{"formula": "Cu3P11", "sg": "Cm", "xc": "r²SCAN", "remark": "signs depend on the cell's orientation", "ionic contribution to the electro-optic coefficient r62 [pm/V]": 0.06, "ionic contribution to the electro-optic coefficient r21 [pm/V]": 0.07, "ionic contribution to the electro-optic coefficient r42 [pm/V]": -0.06, "ionic contribution to the electro-optic coefficient r11 [pm/V]": -0.05, "ionic contribution to the electro-optic coefficient r23 [pm/V]": 0.18, "ionic contribution to the electro-optic coefficient r33 [pm/V]": 0.06}
{"formula": "trigonal ZnGeSe2", "sg": "P3m1", "xc": "r2SCAN and r2SCAN+rVV10", "remark": "signs depend on the cell's orientation", "ionic contribution to the electro-optic coefficient r51 [pm/V]": 9.46, "ionic contribution to the electro-optic coefficient r33 [pm/V]": 3.46, "ionic contribution to the electro-optic coefficient r22 [pm/V]": -5.45, "ionic contribution to the electro-optic coefficient r13 [pm/V]": 2.45}
{"formula": "trigonal BiGeSbO6", "sg": "P312", "xc": "r²SCAN", "remark": "signs depend on the cell's orientation", "ionic contribution to the electro-optic coefficient r22 [pm/V]": 0.43, "ionic contribution to the electro-optic coefficient r41 [pm/V]": -0.11}
{"formula": "Cd2Zn2Te3Se", "sg": "C2", "xc": "r2SCAN and r2SCAN+rVV10", "remark": "signs depend on the cell's orientation", "ionic contribution to the electro-optic coefficient r32 [pm/V]": -0.34, "ionic contribution to the electro-optic coefficient r43 [pm/V]": -0.26, "ionic contribution to the electro-optic coefficient r61 [pm/V]": 0.49, "ionic contribution to the electro-optic coefficient r12 [pm/V]": 0.29, "ionic contribution to the electro-optic coefficient r41 [pm/V]": -0.34, "ionic contribution to the electro-optic coefficient r52 [pm/V]": -0.23}
{"formula": "hexagonal KLiBeF4 (potassium lithium beryllium fluoride)", "sg": "P63", "xc": "r²SCAN", "remark": "signs depend on the cell's orientation", "ionic contribution to the electro-optic coefficient r33 [pm/V]": -0.45, "ionic contribution to the electro-optic coefficient r41 [pm/V]": 0.21, "ionic contribution to the electro-optic coefficient r13 [pm/V]": 0.05, "ionic contribution to the electro-optic coefficient r51 [pm/V]": -0.04}
{"formula": "orthorhombic Sr2ScAlS5 (strontium scandium aluminum sulfide)", "sg": "Cmc21", "xc": "r²SCAN", "remark": "signs depend on the cell's orientation", "ionic contribution to the electro-optic coefficient r42 [pm/V]": -0.51, "ionic contribution to the electro-optic coefficient r23 [pm/V]": -0.50, "ionic contribution to the electro-optic coefficient r13 [pm/V]": 0.26, "ionic contribution to the electro-optic coefficient r51 [pm/V]": 0.17, "ionic contribution to the electro-optic coefficient r33 [pm/V]": -0.29}
{"formula": "tetragonal YScAs2O8", "sg": "I-4m2", "xc": "r²SCAN", "remark": "signs depend on the cell's orientation", "ionic contribution to the electro-optic coefficient r13 [pm/V]": 1.33, "ionic contribution to the electro-optic coefficient r51 [pm/V]": 1.19}
{"formula": "tetragonal MgZnSnSe4 (magnesium zinc tin selenide)", "sg": "I-4", "xc": "r2SCAN and r2SCAN+rVV10", "remark": "signs depend on the cell's orientation", "ionic contribution to the electro-optic coefficient r41 [pm/V]": -1.04, "ionic contribution to the electro-optic coefficient r63 [pm/V]": -0.11, "ionic contribution to the electro-optic coefficient r51 [pm/V]": 0.41, "ionic contribution to the electro-optic coefficient r13 [pm/V]": 0.28}
{"formula": "triclinic InSe3 (indium selenide)", "sg": "P1", "xc": "r2SCAN and r2SCAN+rVV10", "remark": "signs depend on the cell's orientation", "ionic contribution to the electro-optic coefficient r11 [pm/V]": 7.33, "ionic contribution to the electro-optic coefficient r22 [pm/V]": -0.46, "ionic contribution to the electro-optic coefficient r33 [pm/V]": -3.89, "ionic contribution to the electro-optic coefficient r62 [pm/V]": -1.38, "ionic contribution to the electro-optic coefficient r42 [pm/V]": -3.29, "ionic contribution to the electro-optic coefficient r43 [pm/V]": 2.41}
{"formula": "Nb2Co2AlSb", "sg": "I-42d", "xc": "r²SCAN", "remark": "signs depend on the cell's orientation", "ionic contribution to the electro-optic coefficient r63 [pm/V]": 0.79, "ionic contribution to the electro-optic coefficient r41 [pm/V]": 0.74}
{"formula": "cubic AgSc5S8 (silver scandium sulfide)", "sg": "F-43m", "xc": "r²SCAN", "remark": "signs depend on the cell's orientation", "ionic contribution to the electro-optic coefficient r41 [pm/V]": 0.74}
{"formula": "orthorhombic PtF4 (platinum(IV) fluoride)", "sg": "Fdd2", "xc": "r²SCAN", "remark": "signs depend on the cell's orientation", "ionic contribution to the electro-optic coefficient r51 [pm/V]": -1.11, "ionic contribution to the electro-optic coefficient r13 [pm/V]": -0.24, "ionic contribution to the electro-optic coefficient r42 [pm/V]": -1.09, "ionic contribution to the electro-optic coefficient r23 [pm/V]": -0.16, "ionic contribution to the electro-optic coefficient r33 [pm/V]": -1.01}
{"formula": "MoTe2", "sg": "P-6m2", "xc": "r2SCAN and r2SCAN+rVV10", "remark": "signs depend on the cell's orientation", "ionic contribution to the electro-optic coefficient r22 [pm/V]": 0.08}
{"formula": "orthorhombic BaSrMgP2 (barium strontium magnesium phosphide)", "sg": "Cmc21", "xc": "r2SCAN and r2SCAN+rVV10", "remark": "signs depend on the cell's orientation", "ionic contribution to the electro-optic coefficient r33 [pm/V]": 2.12, "ionic contribution to the electro-optic coefficient r42 [pm/V]": -1.65, "ionic contribution to the electro-optic coefficient r13 [pm/V]": -1.29, "ionic contribution to the electro-optic coefficient r23 [pm/V]": -1.18, "ionic contribution to the electro-optic coefficient r51 [pm/V]": -0.78}
{"formula": "triclinic Ca3BaSi10O6N12", "sg": "P1", "xc": "r²SCAN", "remark": "signs depend on the cell's orientation", "ionic contribution to the electro-optic coefficient r31 [pm/V]": 0.47, "ionic contribution to the electro-optic coefficient r53 [pm/V]": 0.28, "ionic contribution to the electro-optic coefficient r52 [pm/V]": 0.32, "ionic contribution to the electro-optic coefficient r51 [pm/V]": -0.34, "ionic contribution to the electro-optic coefficient r33 [pm/V]": -0.16, "ionic contribution to the electro-optic coefficient r63 [pm/V]": 0.17}
{"formula": "Zr2TiSnO8", "sg": "P2", "xc": "r²SCAN", "remark": "signs depend on the cell's orientation", "ionic contribution to the electro-optic coefficient r22 [pm/V]": -5.47, "ionic contribution to the electro-optic coefficient r43 [pm/V]": -2.68, "ionic contribution to the electro-optic coefficient r32 [pm/V]": -2.11, "ionic contribution to the electro-optic coefficient r61 [pm/V]": -2.09, "ionic contribution to the electro-optic coefficient r12 [pm/V]": -1.71, "ionic contribution to the electro-optic coefficient r41 [pm/V]": -0.52}
{"formula": "trigonal AlBiTeO6", "sg": "P312", "xc": "r²SCAN", "remark": "signs depend on the cell's orientation", "ionic contribution to the electro-optic coefficient r22 [pm/V]": 1.53, "ionic contribution to the electro-optic coefficient r41 [pm/V]": -0.80}
{"formula": "monoclinic BeCN2", "sg": "Cm", "xc": "r2SCAN and r2SCAN+rVV10", "remark": "signs depend on the cell's orientation", "ionic contribution to the electro-optic coefficient r42 [pm/V]": -2.09, "ionic contribution to the electro-optic coefficient r23 [pm/V]": -1.60, "ionic contribution to the electro-optic coefficient r33 [pm/V]": 1.27, "ionic contribution to the electro-optic coefficient r11 [pm/V]": -0.97, "ionic contribution to the electro-optic coefficient r62 [pm/V]": 0.65, "ionic contribution to the electro-optic coefficient r21 [pm/V]": 0.23}
{"formula": "hexagonal InK6Te4Cl", "sg": "P63mc", "xc": "r2SCAN and r2SCAN+rVV10", "remark": "signs depend on the cell's orientation", "ionic contribution to the electro-optic coefficient r33 [pm/V]": -2.00, "ionic contribution to the electro-optic coefficient r51 [pm/V]": 0.65, "ionic contribution to the electro-optic coefficient r13 [pm/V]": -0.93}
{"formula": "monoclinic In3AsTeSe2", "sg": "Cm", "xc": "r2SCAN and r2SCAN+rVV10", "remark": "signs depend on the cell's orientation", "ionic contribution to the electro-optic coefficient r42 [pm/V]": 2.75, "ionic contribution to the electro-optic coefficient r23 [pm/V]": 1.03, "ionic contribution to the electro-optic coefficient r53 [pm/V]": 0.70, "ionic contribution to the electro-optic coefficient r31 [pm/V]": 0.23, "ionic contribution to the electro-optic coefficient r11 [pm/V]": 0.89, "ionic contribution to the electro-optic coefficient r62 [pm/V]": 1.38}
{"formula": "cubic CrAg3O4F", "sg": "P-43m", "xc": "r²SCAN", "remark": "signs depend on the cell's orientation", "ionic contribution to the electro-optic coefficient r41 [pm/V]": -1.51}
{"formula": "Zn4SeS3", "sg": "P-43m", "xc": "r²SCAN", "remark": "signs depend on the cell's orientation", "ionic contribution to the electro-optic coefficient r41 [pm/V]": 0.41}
{"formula": "trigonal PdCaSeO6", "sg": "P312", "xc": "r²SCAN", "remark": "signs depend on the cell's orientation", "ionic contribution to the electro-optic coefficient r22 [pm/V]": 0.37, "ionic contribution to the electro-optic coefficient r41 [pm/V]": -0.13}
{"formula": "cubic Al4Sb3As", "sg": "P-43m", "xc": "r2SCAN and r2SCAN+rVV10", "remark": "signs depend on the cell's orientation", "ionic contribution to the electro-optic coefficient r41 [pm/V]": -0.67}